First-principles data

Calculations on Br1 I1 Zr1 [P2$_1$/m, no. 11] with HSE06 hybrid DFT yield a calculated band gap of 0.7 eV. Experimentally, SrPd2 (Fd-3m) has a density of 8.474 g/cm³ (Cu2Mg type (C15)). With r2SCAN meta-GGA, we obtain for cubic Laves phase SrPd$_2$ [Fd$\bar{3}$m, no. 227] a density of 8.23 g/cm³, a cohesive energy of 3.99 eV/atom and a states at Fermi level of 0.32 per eV per atom. With r²SCAN+rVV10, we obtain for Cl1 Cs1 F2 [I4/mcm, no. 140] a volume of 22 Å³/atom. Calculations on Ag1 Al1 Ti2 [I4/mmm, no. 139] with optB86b-vdW (remark: the magnetic order is undecided) yield a net moment of 0.0 μB/atom.